DFT-PBEsol gives Ca4Cl5F3 (P-43m) (remark: doubtful: the cell and its end members may not have kept one structure) an enthalpy of mixing ΔH_mix from the Fm-3m end members CaF2 and CaCl2 of 177.7 meV atom⁻¹.